Simulation summary

compound & system & functional & remark & result \\
\hline
polar orthorhombic (Pca21) ZrO2 with Ce on 6.25% of the cation sites & (001) film at -1% biaxial strain, one quasi-random Zr30Ce2O64 cell, single domain, axis 1 the long one and 3 along the polarization as counted from fluorite & DFT-PBEsol & not checked against measurements & clamped-film piezoelectric coefficient d$_{33}$,f along the film normal -3.61 pm/V \\
wurtzite GaN with Ca on 16.7% of the cation sites and Si on 16.7% of the cation sites & (0001) film at -2% biaxial strain, one quasi-random Ga32Ca8Si8N48 cell, single domain & DFT (LDA) & the same calculation in r2SCAN+rVV10 missed its lab check; functionals disagree widely & clamped-film piezoelectric coefficient d$_{33}$,f along the film normal 1.64 pm/V \\
polar Pca2₁ Hf$_{0.75}$Zr$_{0.25}$O$_{2}$ containing Al on 12.5% of cation sites together with compensating O-site vacancies on 3.12% of O sites & stress-free, one quasi-random Hf21Zr7Al4O62 cell, single domain, axis 1 the long one and 3 along the polarization as counted from fluorite & hybrid DFT (HSE06) & not checked against measurements & clamped-film piezoelectric coefficient d33,f along c -8.07 pm/V \\
polar Pca2₁ HfO$_{2}$ containing Sr on 3.12% of cation sites together with compensating O-site vacancies on 1.56% of O sites & (111) film at 0% biaxial strain, one quasi-random Hf31SrO63 cell, single domain, axis 1 the long one and 3 along the polarization as counted from fluorite & DFT (LDA) & not checked against measurements & clamped-film piezoelectric coefficient d$_{33}$,f along the film normal -1.88 pm/V \\
polar Pca2₁ HfO$_{2}$ containing Nd on 6.25% of cation sites together with compensating O-site vacancies on 1.56% of O sites & (111) film at +2% biaxial strain, one quasi-random Hf30Nd2O63 cell, single domain, axis 1 the long one and 3 along the polarization as counted from fluorite & DFT-PBEsol & not checked against measurements & clamped-film piezoelectric coefficient d$_{33}$,f along the film normal -0.76 pm/V \\
polar orthorhombic (Pca21) HfO$_{2}$ with Ti on 6.25% of the cation sites & (001) film at 0% biaxial strain, one quasi-random Hf30Ti2O64 cell, single domain, axis 1 the long one and 3 along the polarization as counted from fluorite & DFT (LDA) & not checked against measurements & clamped-film piezoelectric coefficient d$_{33}$,f along the film normal -3.81 pm/V \\
AlN (wurtzite), Mg content 8.33% and Ti content 8.33% of cation sites & (0001) film at +2% biaxial strain, one quasi-random Al40Mg4Ti4N48 cell, single domain & DFT (r2SCAN) & the same calculation in r2SCAN+rVV10 missed its lab check & clamped-film piezoelectric coefficient d$_{33}$,f along the film normal 9.03 pm/V \\
polar Pca2₁ Hf$_{0.5}$Zr$_{0.5}$O$_{2}$ containing Ca on 3.12% of cation sites together with compensating O-site vacancies on 1.56% of O sites & (111) film at +1% biaxial strain, one quasi-random Zr16Hf15CaO63 cell, single domain, axis 1 the long one and 3 along the polarization as counted from fluorite & DFT-PBEsol & not checked against measurements & clamped-film piezoelectric coefficient d$_{33}$,f along the film normal -1.20 pm/V \\
HfO$_{2}$, polar orthorhombic phase (Pca21) & (111) film at +1% biaxial strain, single domain, axis 1 the long one and 3 along the polarization as counted from fluorite & r²SCAN+rVV10 & not checked against measurements & clamped-film piezoelectric coefficient d$_{33}$,f along the film normal -1.46 pm/V \\
wurtzite AlN with Zn on 16.7% of the cation sites and Hf on 16.7% of the cation sites & (0001) film at +2% biaxial strain, one quasi-random Al32Zn8Hf8N48 cell, single domain & DFT-PBEsol & the same calculation in r2SCAN+rVV10 missed its lab check & clamped-film piezoelectric coefficient d$_{33}$,f along the film normal 14.65 pm/V \\
wurtzite GaN alloyed with B at 8.33% of the cation sites & (0001) film at -1% biaxial strain, one quasi-random Ga44B4N48 cell, single domain & r²SCAN+rVV10 & this method missed its lab check & clamped-film piezoelectric coefficient d$_{33}$,f along the film normal 0.98 pm/V \\
wurtzite AlN alloyed with Lu at 16.7% of the cation sites & (0001) film at -1% biaxial strain, one quasi-random Al40Lu8N48 cell, single domain & DFT-PBEsol & the same calculation in r2SCAN+rVV10 missed its lab check & clamped-film piezoelectric coefficient d$_{33}$,f along the film normal 5.75 pm/V \\
wurtzite AlN with B on 8.33% of the cation sites & (0001) film at -2% biaxial strain, one quasi-random Al44B4N48 cell, single domain & DFT (r2SCAN) & the same calculation in r2SCAN+rVV10 missed its lab check & clamped-film piezoelectric coefficient d$_{33}$,f along the film normal 1.96 pm/V \\
GaN (wurtzite), Zn content 8.33% and Ti content 8.33% of cation sites & (0001) film at +2% biaxial strain, one quasi-random Ga40Zn4Ti4N48 cell, single domain & DFT (r2SCAN) & the same calculation in r2SCAN+rVV10 missed its lab check & clamped-film piezoelectric coefficient d$_{33}$,f along the film normal 3.71 pm/V \\
wurtzite AlN with Zn on 16.7% of the cation sites and Ti on 16.7% of the cation sites & (0001) film at +1% biaxial strain, one quasi-random Al32Zn8Ti8N48 cell, single domain & DFT (LDA) & the same calculation in r2SCAN+rVV10 missed its lab check & clamped-film piezoelectric coefficient d$_{33}$,f along the film normal 8.47 pm/V \\
polar Pca2₁ Hf$_{0.5}$Zr$_{0.5}$O$_{2}$ containing Gd on 6.25% of cation sites together with compensating O-site vacancies on 1.56% of O sites & (111) film at -2% biaxial strain, one quasi-random Hf15Zr15Gd2O63 cell, single domain, axis 1 the long one and 3 along the polarization as counted from fluorite & r²SCAN+rVV10 & not checked against measurements & clamped-film piezoelectric coefficient d$_{33}$,f along the film normal -3.91 pm/V \\
polar Pca2₁ HfO$_{2}$ containing Sc on 6.25% of cation sites together with compensating O-site vacancies on 1.56% of O sites & (001) film at +3% biaxial strain, one quasi-random Hf30Sc2O63 cell, single domain, axis 1 the long one and 3 along the polarization as counted from fluorite & DFT (r2SCAN) & not checked against measurements & clamped-film piezoelectric coefficient d$_{33}$,f along the film normal -8.30 pm/V \\
AlN (wurtzite), Mg content 33.3% and Ta content 16.7% of cation sites & stress-free, one quasi-random Al24Mg16Ta8N48 cell, single domain & r²SCAN+rVV10 & this method missed its lab check; functionals disagree widely & clamped-film piezoelectric coefficient d33,f along c 21.69 pm/V \\
polar Pca2₁ Hf$_{0.5}$Zr$_{0.5}$O$_{2}$ containing Sc on 12.5% of cation sites together with compensating O-site vacancies on 3.12% of O sites & (001) film at +2% biaxial strain, one quasi-random Hf14Zr14Sc4O62 cell, single domain, axis 1 the long one and 3 along the polarization as counted from fluorite & DFT (LDA) & not checked against measurements & clamped-film piezoelectric coefficient d$_{33}$,f along the film normal -3.84 pm/V \\
polar Pca2₁ HfO$_{2}$ containing Sr on 6.25% of cation sites together with compensating O-site vacancies on 3.12% of O sites & (001) film at -2% biaxial strain, one quasi-random Hf30Sr2O62 cell, single domain, axis 1 the long one and 3 along the polarization as counted from fluorite & DFT (LDA) & not checked against measurements & clamped-film piezoelectric coefficient d$_{33}$,f along the film normal -2.89 pm/V \\
polar Pca2₁ ZrO$_{2}$ containing Gd on 6.25% of cation sites together with compensating O-site vacancies on 1.56% of O sites & (111) film at 0% biaxial strain, one quasi-random Zr30Gd2O63 cell, single domain, axis 1 the long one and 3 along the polarization as counted from fluorite & DFT (LDA) & not checked against measurements & clamped-film piezoelectric coefficient d$_{33}$,f along the film normal -0.03 pm/V \\
polar Pca2₁ ZrO$_{2}$ containing Sr on 6.25% of cation sites together with compensating O-site vacancies on 3.12% of O sites & (001) film at +2% biaxial strain, one quasi-random Zr30Sr2O62 cell, single domain, axis 1 the long one and 3 along the polarization as counted from fluorite & DFT (LDA) & not checked against measurements & clamped-film piezoelectric coefficient d$_{33}$,f along the film normal -6.87 pm/V \\
wurtzite AlN with Zn on 8.33% of the cation sites and Hf on 8.33% of the cation sites & (0001) film at -3% biaxial strain, one quasi-random Al40Zn4Hf4N48 cell, single domain & DFT (r2SCAN) & the same calculation in r2SCAN+rVV10 missed its lab check & clamped-film piezoelectric coefficient d$_{33}$,f along the film normal 2.97 pm/V \\
polar orthorhombic (Pca21) Hf0.5Zr0.5O2 with Ca on 6.25% of the cation sites and compensating vacancies on 3.12% of the O sites & (111) film at +2% biaxial strain, one quasi-random Hf15Zr15Ca2O62 cell, single domain, axis 1 the long one and 3 along the polarization as counted from fluorite & DFT-PBEsol & not checked against measurements & clamped-film piezoelectric coefficient d$_{33}$,f along the film normal 4.75 pm/V \\
wurtzite GaN alloyed with In at 33.3% of the cation sites & (0001) film at +2% biaxial strain, one quasi-random Ga32In16N48 cell, single domain & r²SCAN+rVV10 & this method missed its lab check & clamped-film piezoelectric coefficient d$_{33}$,f along the film normal 4.38 pm/V \\
polar Pca2₁ HfO$_{2}$ containing Cr on 18.8% of cation sites together with compensating O-site vacancies on 4.69% of O sites & stress-free, one quasi-random Hf26Cr6O61 cell, single domain, axis 1 the long one and 3 along the polarization as counted from fluorite & DFT-PBEsol & not checked against measurements & clamped-film piezoelectric coefficient d33,f along c -5.17 pm/V \\
Hf$_{0.5}$Zr$_{0.5}$O$_{2}$, polar orthorhombic phase (Pca21) & (111) film at 0% biaxial strain, one quasi-random Hf16Zr16O64 cell, single domain, axis 1 the long one and 3 along the polarization as counted from fluorite & DFT-PBEsol & not checked against measurements & clamped-film piezoelectric coefficient d$_{33}$,f along the film normal -2.06 pm/V \\
polar Pca2₁ ZrO$_{2}$ containing Ba on 3.12% of cation sites together with compensating O-site vacancies on 1.56% of O sites & (001) film at 0% biaxial strain, one quasi-random Zr31BaO63 cell, single domain, axis 1 the long one and 3 along the polarization as counted from fluorite & DFT (r2SCAN) & not checked against measurements & clamped-film piezoelectric coefficient d$_{33}$,f along the film normal -4.01 pm/V \\
wurtzite GaN with Lu on 33.3% of the cation sites & (0001) film at -2% biaxial strain, one quasi-random Ga32Lu16N48 cell, single domain & DFT (r2SCAN) & the same calculation in r2SCAN+rVV10 missed its lab check & clamped-film piezoelectric coefficient d$_{33}$,f along the film normal 4.10 pm/V \\
polar orthorhombic (Pca21) ZrO$_{2}$ with Ti on 6.25% of the cation sites & (001) film at +2% biaxial strain, one quasi-random Zr30Ti2O64 cell, single domain, axis 1 the long one and 3 along the polarization as counted from fluorite & DFT (r2SCAN) & not checked against measurements & clamped-film piezoelectric coefficient d$_{33}$,f along the film normal -6.75 pm/V \\
polar Pca2₁ Hf$_{0.5}$Zr$_{0.5}$O$_{2}$ containing Y on 12.5% of cation sites together with compensating O-site vacancies on 3.12% of O sites & (001) film at +2% biaxial strain, one quasi-random Hf14Zr14Y4O62 cell, single domain, axis 1 the long one and 3 along the polarization as counted from fluorite & r²SCAN+rVV10 & not checked against measurements & clamped-film piezoelectric coefficient d$_{33}$,f along the film normal -4.61 pm/V \\
wurtzite GaN with Y on 16.7% of the cation sites & (0001) film at +3% biaxial strain, one quasi-random Ga40Y8N48 cell, single domain & r²SCAN+rVV10 & this method missed its lab check & clamped-film piezoelectric coefficient d$_{33}$,f along the film normal 7.49 pm/V \\